[HSE06 ΔSCF on r²SCAN+rVV10 geometries] (101) face of alpha-cristobalite SiO2 carrying 4.9 hydroxyls per square nanometre as single silanols, surface O atom (bonded to H and Si, and to Al of the adsorbate; donating an H bond to O; 0.1 Å below the adsorbate-free surface's top heavy atom) beside the adsorbed product of the step O-AlMe2* + N2H4 → O-AlMe(NHNH2)* + CH4 (earlier: AlMe3 monomer binds at O-H and loses Me as CH4), at a coverage of 0.61/nm² (remark: its lab check passed, but had no case like this; the product may have lower forms): binding energy E_b of the oxygen 1s level with respect to the vacuum level of the surface without adsorbates (calibrated to one measured line) = 539.41 eV, O 1s relative binding energy (substrate line set to zero) = 1.45 eV
[PBEsol ΔSCF on r²SCAN+rVV10 geometries] hydroxylated (001) face of monoclinic-phase HfO2 bearing 7.6 bridging OH groups per square nanometer, surface O atom (bonded to 2 Hf, and to B of the adsorbate; 0.1 Å below the adsorbate-free surface's top heavy atom) beside intact adsorbed BCl3, at a coverage of 0.95/nm² (remark: its lab check passed, but had no case like this): binding energy E_b of the oxygen 1s level with respect to the vacuum level of the surface without adsorbates (calibrated to one measured line) = 536.43 eV, O 1s relative binding energy (substrate line set to zero) = 1.03 eV
[HSE06 ΔSCF on r²SCAN+rVV10 geometries] clean (101)-oriented anatase-type TiO2 surface, surface O atom (bonded to 2 Ti, and to B of the adsorbate; level with the adsorbate-free surface's top heavy atom) beside intact adsorbed BF3, at a coverage of 0.86/nm² (remark: its lab check passed, but had no case like this): binding energy E_b of the oxygen 1s level with respect to the vacuum level of the surface without adsorbates (calibrated to one measured line) = 536.41 eV, O 1s relative binding energy (substrate line set to zero) = 0.77 eV
[r²SCAN ΔSCF on r²SCAN+rVV10 geometries] hydroxylated wurtzite ZnO(0001), with 5.6 bridging OH per nm², surface O atom (bonded to Zn, and to Si of the adsorbate; accepting an H bond from O; 0.7 Å above the adsorbate-free surface's top heavy atom) beside reacted SiHMe3 (split into C3H9Si (on O) and H (on Zn)), coverage 0.92 per nm² (remark: its lab check passed, but had no case like this; the slab has an unscreened polarization field; the slab's own field lowers the top's lines by roughly 0.2 eV against the substrate's; other products may be lower): binding energy E_b of the oxygen 1s level with respect to the vacuum level of the surface without adsorbates (calibrated to one measured line) = 533.26 eV, O 1s relative binding energy (substrate line set to zero) = -0.01 eV, initial-state component of the O 1s binding energy shift with respect to the substrate line = -0.80 eV
[PBEsol ΔSCF on r²SCAN+rVV10 geometries] bare α-Al2O3(1-102), O atom (bonded to H and C, and to Al of the surface) of intact adsorbed acetic acid, coverage 0.82 per nm² (remark: at best metastable, as a reacted form is lower): binding energy E_b of the oxygen 1s level with respect to the vacuum level of the surface without adsorbates (calibrated to one measured line) = 538.57 eV, O 1s relative binding energy (substrate line set to zero) = 2.44 eV
[r²SCAN ΔSCF on r²SCAN+rVV10 geometries] bare β-Si3N4(0001), O atom (in CO; bonded to C) of reacted Mo(CO)6 (split into C5MoO5 (on N and Si) and CO (on N and Si)), coverage 0.67 per nm² (remark: its lab check passed, but had no case like this; the surface is metastable, as it has a lower form; other products may be lower; less sure, as electrons probably drifted into a level that the hole pulls down): binding energy E_b of the oxygen 1s level with respect to the vacuum level of the surface without adsorbates (calibrated to one measured line) = 536.65 eV